DFT results

Task: estimate the HSE06 (partly with r2SCAN force constants) + T-matrix and Boltzmann transport result for a Ga_Be center in alpha-beryllium oxide (1×10²⁰ cm⁻³ of defects in the -1 charge state, neglecting phonon-carrier scattering) (remark: the same calculation in r2SCAN missed its lab check on dopants that give free carriers).
Answer: mean phonon-defect scattering rate from the mass change alone (3 THz) 3.6 ns⁻¹, mean phonon-defect scattering rate from the mass change alone (4 THz) 21 ns⁻¹, mean phonon-defect scattering rate from the mass change alone (6 THz) 380 ns⁻¹, mean phonon-defect scattering rate from the mass change alone (8 THz) 110 ns⁻¹, mean phonon-defect scattering rate from the mass change alone (12 THz) 51 ns⁻¹ and mean phonon-defect scattering rate from the mass change alone (16 THz) 73 ns⁻¹

Q: What does PBEsol on r2SCAN+rVV10 geometries give for a Pca2_1 Hf0.5Zr0.5O2(001) ferroelectric capacitor with HfN(110) top and bottom electrodes in short circuit (8 cation monolayers, chemically ordered, rocksalt HfN epitaxially strained to the ferroelectric, atomically sharp interfaces, monodomain, P referenced to the Fm-3m fluorite phase) (remark: the same calculation in HSE06 missed its lab check; the electrode is strained by up to 5.1%; a band edge may be pinned at the Fermi level; electrons in the film probably pin an interface's barrier)?
A: The electron barrier (interface that the polarization points away from) is 0.75 eV, the electron barrier (interface that the polarization points toward) is 0.20 eV, the hole barrier (interface that the polarization points away from) is 3.26 eV and the hole barrier (interface that the polarization points toward) is 3.81 eV.

Q: What does rev-vdW-DF2 give for the band of the Mo-O stretch of OH bonded to Mo (mixed with the bend of OH bonded to Ga; Mo-O stretch of O bonded to Ga and Mo; one mode per cell) at the reacting site after the step O-MoO2Cl* + H2O → O-MoO2(OH)* + HCl (earlier: MoO2Cl2 binds at O-H and loses Cl as HCl) on amorphous InGaZnO4 with 6.9 OH per nm² (1.2 nm² cell) (remark: such values missed their lab check in r2SCAN+rVV10; one small patch, and a learned potential made the glass; the product may have lower forms)?
A: The harmonic wavenumber is 786 cm-1.

Q: What does r2SCAN-D4/SMD//B3LYP-D4 with no outer waters give for the aqueous conversion of [Ce(C2H4NO2)2(OH)(H2O)3] (dodecahedral, doublet, ligand bound by 2 amine N and 2 carboxyl O) to [Ce(C2H4NO2)2(OH)(H2O)3] (pentagonal bipyramidal, doublet, ligand bound by 1 amine N and 2 carboxyl O) (ligand, in any protonation state: glycinate) (remark: not checked against measurements; Ce's f orbital was held fixed, which can move it by several kJ/mol)?
A: The standard Gibbs energy change at 25 °C is -2.7 kJ/mol.

Task: estimate the RPBE//r2SCAN+rVV10 result for the ligand transfer Cl* + Hhfac → hfac* + HCl, which hands hfac to a top Ga atom (originally bonded to 3 N and 2 Cl) on GaN(0001) at θ(Cl) = 0.75 ML with respect to top-layer Ga (surface area of 1.05 nm² per cell) (remark: r2SCAN+rVV10 missed its lab check on barriers; a higher saddle may lie on the way; a lower path may exist; the polar slab has an unscreened field).
Answer: activation barrier (from the adsorbed state) 3.15 eV and transition-state energy (relative to the separated reactants) 3.43 eV

Q: What does rev-vdW-DF2 give for Fe6 cluster adsorbed on clean MgO(100) (lowest-energy structure found, unreacted with the surface) (remark: the same calculation in r2SCAN+rVV10 missed its lab check; a larger cell may hold a lower, longer shape)?
A: The energy to split into adsorbed clusters of 4 and 2 atoms is 3.09 eV.

Q: What does PBEsol on HSE06 geometries give for Rh on Hf's site in HfZrO4 (Pc) (polar orthorhombic phase, Hf and Zr in alternate (001) planes, charge 0, spin 1/2, about C1 symmetry, nucleus: O with 1 Hf at 2.02 Å and 2 Zr at 2.02 to 2.13 Å, 2.81 Å from the atom with the most spin)?
A: The isotropic ¹⁷O hyperfine coupling a is -6.41 MHz, the axial ¹⁷O hyperfine coupling b (A∥ = a + 2b) is -2.90 MHz and the net spin on the atom (in its Voronoi cell) is 0.020 electrons.

Q: What does HSE06 hybrid DFT give for an O-vacancy–2H complex near the interface of a HfO2 overlayer on Si(001) (depth 2.7 Å into a-HfO2 above interface 1, the upper Si(001) face) (remark: one site in one model; the passivant doesn't stay bonded at the defect)?
A: The net spin moment (charge state +4) is 0.00 μB.

Task: estimate the r2SCAN+rVV10//rev-vdW-DF2 result for the dissociation of SiH2I2* into SiHI2* and H* on the Si-terminated C54 TiSi2(111) surface precovered with 8.8 Br atoms/nm² (in-plane cell area 1.36 nm²) (remark: the same calculation in rev-vdW-DF2 missed its lab check on clean surfaces' barriers; the surface itself rearranges; the layer rearranges into a lower form than its reference; the layer has a lower arrangement that the search missed; the barrier may be too high, as the path starts above the reactants' lowest state; counts from the reactant's rearranged layer; the top may be too high, as its layer is in a higher form than the reactant's; the search may have missed a lower arrangement of the layer; may include a further rebuilding of the surface; the layer is metastable).
Answer: activation barrier from the adsorbed reactant 2.23 eV

Q: What does r2SCAN+rVV10 give for the band of the rock of NH2 bonded to Al (6 modes per cell) at the reacting site before the step N-H* + MoO2Cl2 → N-MoO2Cl* + HCl on (10-10) surface of AlN with one NH2 group bonded to each outermost aluminum and one hydrogen atom to each outermost nitrogen (in-plane cell area of 0.9 nm²)?
A: The harmonic wavenumber (intensity-weighted mean) is 730 cm-1 and the harmonic wavenumber with D in place of H is 545 cm-1.

Task: estimate the r2SCAN-D4/SMD//B3LYP-D4 result for aq. H2SO5 oxidation of Ge(OH)3-SiH3 (Ge-Si bond, SiGe cluster model) (3 extra waters included explicitly, relative to the preassociated etchant at 1 M, multistep oxidation path) (remark: this method missed its lab check; ωB97M-V's barriers for Ge and SiGe are far above those from measured etch rates).
Answer: Gibbs energy barrier at 25 °C (largest rise from the reactants or any minimum reached first) 59.6 kJ/mol and log10 of the Eyring rate per bond in s⁻¹ (25 °C, 1 mol/L of preassociated etchant) 2.3

Q: What does r2SCAN+rVV10 give for an unsupported 6-cation-layer ZrO2 (100) slab cleaved from the centrosymmetric orthorhombic Pbcn phase (top and bottom surfaces each with 1 O swapped for as many NH per 29 Å², Miller indices of the 5.0 × 5.6 × 5.2 Å cell) (remark: not checked against measurements; the Pbcn crystal isn't quite a minimum; it may have no barrier to the lower form; only metastable)?
A: The polar displacement of the cations relative to the anions in the film's middle (in-plane magnitude) is 0.144 Å and the polar displacement of the cations relative to the anions in the film's middle (out-of-plane magnitude) is 0.000 Å.

Task: estimate the HSE06 hybrid DFT result for a near-interface Si vacancy in Si4O5N2/Si(001) (1.0 Å from interface 1 into the Si, bonds to 1 O and 3 Si) (remark: one site in one model; this method missed its lab check).
Answer: vertical level above valence band of Si (charge +1 to 0) 0.69 eV, relaxation energy after the vertical transition (charge +1 to 0) 0.29 eV, vertical level above valence band of Si (charge 0 to +1) 0.09 eV, relaxation energy after the vertical transition (charge 0 to +1) 0.31 eV and mass-weighted displacement ΔQ between the charge states (+1/0) 2.5 amu^½ Å

Task: estimate the r2SCAN+rVV10//rev-vdW-DF2 result for Si2H6* dissociation to 2 SiH3* on the Si-terminated (112) surface of tetragonal MoSi2 with 19.4 Mo adatoms per nm² (in-plane cell area 1.24 nm²) (remark: the same calculation in rev-vdW-DF2 missed its lab check on clean surfaces' barriers; the surface itself rearranges; an adsorbed state may be short-lived; the layer rearranges into a lower form than its reference; the path may rise further; only an estimate, as no saddle converged; further bonds break past the saddle).
Answer: reverse activation barrier from the separately adsorbed products 2.70 eV

Q: What does HSE06 hybrid DFT give for the (V_O–Ca_Ga) defect complex in monoclinic gallium oxide (charge +3, spin 1, on the Ga site with 4 O at a mean 1.84 Å and the O site with 3 Ga at a mean 1.91 Å, about C1 symmetry, nucleus: O with 3 Ga at 1.85 to 1.98 Å, 2.59 Å from the atom with the most spin)?
A: The net p spin on the atom (in its PAW sphere) is 0.094 electrons.

Q: What does r2SCAN meta-GGA give for an O atom (bonded to 3 In and 1 Ga; 2.99 Å from the defect) at interstitial H (charge -1; as H on metal; nearest metals In at 1.8 Å, Ga at 2.9 Å, Ga at 3.0 Å, Ga at 3.2 Å and Ga at 3.3 Å) in In-Ga-O in the amorphous phase (In:Ga at. ratio 1:1) (remark: such values missed their lab check; a learned potential made the glass; usually not the lowest form at this charge)?
A: The quadrupole coupling C_Q of ¹⁷O is -0.70 MHz and the field-gradient asymmetry η is 0.64.

Q: What does r2SCAN+rVV10 give for the ligand transfer Cl* + Hacnac → acnac* + HCl (acnac = 4-iminopent-2-en-2-olate), which hands acnac to a top Cu atom (originally bonded to 3 Cl) on CuCl(110) (1.60 nm² cell) (remark: this method missed its lab check on barriers; a higher saddle may lie on the way; no saddle was found; other bonds change too; the product has a lower form; the whole slab distorted, so it may not be the real surface)?
A: The overall barrier (largest rise from any state to a later one, desorption included) is 2.57 eV.

Q: What does LAK on r2SCAN geometries give for a Zn atom (bonded to 4 O at 1.95 to 2.09 Å) (the lower in coupling of 2 such) in Ga-Zn-O in the amorphous phase (Ga:Zn at. ratio 1:5) (quenched structure 6, no defects) (remark: such values missed their lab check; a learned potential made the glass)?
A: The quadrupole coupling C_Q of ⁶⁷Zn is 35.5 MHz.

Task: estimate the DFT (PBEsol) result for the band of the bend of CH bonded to two C and Ru (mixed with the C-C stretch of CH bonded to two C and Ru; umbrella of CH3 bonded to C; the highest in wavenumber of 5 such; 2 modes per cell) at the reacting site after the step O-H* + Ru(EtCp)2 → O-Ru(EtCp)* + EtCpH on hydroxylated α-Al2O3(0001) (15.3 bridging OH/nm²) (in-plane cell area of 1.4 nm²) (remark: such values missed their lab check in r2SCAN+rVV10; the product may have lower forms).
Answer: harmonic wavenumber (intensity-weighted mean) 1341 cm-1

Task: estimate the r2SCAN+rVV10 result for one C atom on free-standing graphene with a divacancy rebuilt as three pentagons and three heptagons (atom at the site where it lands) (remark: bonds of the sheet break open; the spin state depends on the k-mesh).
Answer: net spin moment 0.99 μB

Task: estimate the PBEsol on HSE06 geometries result for a W_i center in zincblende SiGe (an ordered alloy, charge +1, spin 1/2, about C3v symmetry, nucleus: Si with 4 Ge at 2.39 to 2.40 Å, 4.62 Å from the atom with the most spin, mean of 3 alike) (remark: sensitive to the k-mesh; the isotropic part lacks core polarization).
Answer: isotropic ²⁹Si hyperfine coupling a -5.43 MHz and axial ²⁹Si hyperfine coupling b (A∥ = a + 2b) -0.41 MHz

Q: What does ωB97M-V/SMD//B3LYP-D4 give for aqueous-phase rupture of the Ge–N linkage in GeF3-NHGe(OH)3, a molecular model of surface-oxidised germanium nitride, by HF together with H3O⁺ (microsolvated by 3 additional H2O, c(preassociated etchant) = 1 mol/L, associative path) (remark: this method missed its lab check; no saddle was found, so a constrained structure stands in for it)?
A: The electronic energy of the fourth transition state relative to the separated reactants (Ge-N breaks) is -91.4 kJ/mol.

Task: estimate the optB88-vdW//rev-vdW-DF2 result for C2H5 adsorbed on Ru(0001) precovered with 3.1 Me-amd per nm² (1.59 nm² cell, Me-amd: N,N'-dimethylacetamidinate) (remark: the same calculation in rev-vdW-DF2 missed its lab check on clean surfaces; the clean surface's cell may differ in width).
Answer: change in adsorption energy from the clean surface (positive if weaker) 0.53 eV

Task: estimate the r2SCAN with semicore states result for the 96 O atoms in amorphous In-Zn oxide (In:Zn = 2:1) (defect-free, quenched sample 4) (remark: such values missed their lab check; a learned potential made the glass).
Answer: mean size of the quadrupole coupling C_Q of ¹⁷O (over all) 2.76 MHz, mean size of the quadrupole coupling C_Q of ¹⁷O (over the 24 bonded to 3 metals) 4.32 MHz, mean size of the quadrupole coupling C_Q of ¹⁷O (over the 68 bonded to 4 metals) 2.26 MHz and mean size of the quadrupole coupling C_Q of ¹⁷O (over the 4 bonded to 5 metals) 1.77 MHz